PET-OMat-S (machine-learned potential) gives Sn substituting for Pb (site 3 of 4) in Pb4SeTe3 [Pm] (1 in 16) a substitutional energy of 0.27 eV.
TASK predicts that a sheet of Ca2CdI6 [C2/m] (3 layers) has an electron affinity (EA) of 3.18 eV.
r2SCAN predicts that Co2ZrGe2 [I4/mmm, No. 139] has a unit-cell parameter a of 3.794 Å, a lattice parameter c of 9.982 Å, a calculated density of 8.191 g/cm³, a mean NN distance of 2.418 Å and a smallest interatomic separation of 2.286 Å.
LDA gives In substituting for Au in Pt2Au2Cu3 [P-1] (1 in 8) (remark: doubtful: it includes the strain energy of another functional's geometry) a substitutional energy of -0.64 eV.